DFT results

crystal, space group, method, remark, net magnetic moment [μB/atom]
Cs₂AuSn, I4̄c2, DFT (r2SCAN), -, 0.00
Ta₄Si₃, Pnma, DFT (r2SCAN), -, 0.00
Nd₂TiVO₆, I4/m, DFT (r2SCAN), 4f moments left out, 0.00
MgPtSn₂, Cmcm, DFT (r2SCAN), -, 0.00
Pt₂FeGa, I4/mmm, DFT (r2SCAN), -, 0.87
TiAu₆, P4/n, DFT (r2SCAN), the magnetic order is undecided, 0.02
La₂MgIn, Pm3̄m, DFT (r2SCAN), -, 0.00
Co₂IrO₄, C222₁, r²SCAN+U, -, 0.14
LiMn₂Al, F4̄3m, DFT (r2SCAN), -, 0.03
SrRhAl, P2₁3, DFT (r2SCAN), -, 0.00
TiRuTeO₇, P2₁2₁2₁, r²SCAN+rVV10, -, 0.00
Fe3PdSb4, P63/mmc, DFT (r2SCAN), -, 0.00
Mg₄SiN₄, Pbca, DFT (r2SCAN), -, 0.00
ZrTi3Mn6Co2, P3m1, DFT (r2SCAN), -, 1.31
Ag3ZrNbS5, P4mm, r²SCAN+rVV10, -, 0.00
CuMgV₂O₆, P1, r²SCAN+U, -, 0.10